DFT results

In₂ZnY₃ in P-3m1, No. 164
functional: DFT (r2SCAN)
average net Bader charge per Y atom: 1.43 e
average net Bader charge per Zn atom: -1.17 e
average net Bader charge per In atom: -1.57 e

C₂H₅FeN₂O₃S in C2/c, No. 15
functional: r2SCAN+rVV10
O–H nearest-neighbor distance: 0.98 Å
C–H nearest-neighbor distance: 1.09 Å
O–N nearest-neighbor distance: 1.16 Å
Fe–N nearest-neighbor distance: 1.64 Å
C–S nearest-neighbor distance: 1.82 Å

CaCo2(PO4)2 in P-1
functional: r2SCAN+U shifted to the HSE06 gap
index of refraction at 53° to the b-axis for a wavelength of 589 nm: 1.66
refractive index at 589 nm at 26° to the c axis: 1.68
index of refraction at 589 nm along a principal axis tilted 44° from a: 1.69

C₈H₂₀AlN₃ in P-1, No. 2
functional: r2SCAN+rVV10
occupation n_2p per N atom: 3.4
centre of gravity of the occupied N 2p states with respect to the top of the valence band: -4.40 eV
occupation n_1s per H atom: 0.7
centre of gravity of the occupied H 1s states with respect to the top of the valence band: -5.43 eV
occupation n_3p per Al atom: 1.1
centre of gravity of the occupied Al 3p states with respect to the top of the valence band: -2.90 eV